DFT results

K3YPu2O9 (space group P-3m1, #164) was studied in DFT (r2SCAN), where its density of states effective mass for electrons equals 18 m_e, its conduction band effective density of states Nc at 300 K equals 1.9e+21 per cm³, its energy offset of the next same-spin conduction band equals 0.00 eV, its separation between Ec↑ and Ec↓ equals 0.04 eV, its hole effective mass equals 12 m_e and its density of states effective mass of holes equals 8.4 m_e.

Rb3Li2UCl9 (space group P-3m1, #164) was studied in r2SCAN+U, where its density of states effective mass for electrons equals 7.5 m_e, its conduction band effective density of states Nc at 300 K equals 5.1e+20 per cm³, its energy offset of the next same-spin conduction band equals 0.00 eV, its separation between Ec↑ and Ec↓ equals 0.93 eV, its hole effective mass equals 16 m_e and its density of states effective mass of holes equals 5.2 m_e.

Within r2SCAN+rVV10, TlMnPuS3 (space group P2_1/m, #11) is found to have a density of states effective mass for electrons of 12 m_e, a conduction band effective density of states Nc at 300 K of 9.8e+20 per cm³, an energy offset of the next same-spin conduction band of 0.00 eV, a hole effective mass of 1.8 m_e, a density of states effective mass of holes of 3.9 m_e and a hole effective density of states (Nv) at 300 K of 1.9e+20 per cm³.

Fr2RbZrOF5 (space group I4mm, #107) was studied in DFT (r2SCAN), where its density of states effective mass for electrons equals 0.43 m_e, its conduction band effective density of states Nc at 300 K equals 7e+18 per cm³, its E_CB2 − E_CB1 equals 0.44 eV, its hole effective mass equals 5.4 m_e, its density of states effective mass of holes equals 29 m_e and its hole effective density of states (Nv) at 300 K equals 3.9e+21 per cm³.

Ra2AcRuO6 (space group C2/m, #12) was studied in DFT (r2SCAN), where its density of states effective mass for electrons equals 1.5 m_e, its conduction band effective density of states Nc at 300 K equals 4.7e+19 per cm³, its energy offset of the next same-spin conduction band equals 0.39 eV, its hole effective mass equals 3.3 m_e, its density of states effective mass of holes equals 4.0 m_e and its hole effective density of states (Nv) at 300 K equals 2e+20 per cm³.

Within r2SCAN+U, BaVF6 (space group C2/m, #12) is found to have a density of states effective mass for electrons of 7.9 m_e, a conduction band effective density of states Nc at 300 K of 5.6e+20 per cm³, an energy offset of the next same-spin conduction band of 0.00 eV, a separation between Ec↑ and Ec↓ of 0.72 eV, a hole effective mass of 19 m_e and a density of states effective mass of holes of 7.8 m_e.

Within r2SCAN+rVV10, CsGeICl2 (space group Cm, #8) is found to have a density of states effective mass for electrons of 0.48 m_e, a conduction band effective density of states Nc at 300 K of 8.3e+18 per cm³, an E_CB2 − E_CB1 of 0.75 eV, a hole effective mass of 0.14 m_e, a density of states effective mass of holes of 0.21 m_e and a hole effective density of states (Nv) at 300 K of 2.4e+18 per cm³.

Cs2CdH4 (space group Pnma, #62) was studied in DFT (r2SCAN), where its density of states effective mass for electrons equals 1.5 m_e, its conduction band effective density of states Nc at 300 K equals 4.4e+19 per cm³, its E_CB2 − E_CB1 equals 0.00 eV, its hole effective mass equals 2.9 m_e, its density of states effective mass of holes equals 7.0 m_e and its hole effective density of states (Nv) at 300 K equals 4.7e+20 per cm³.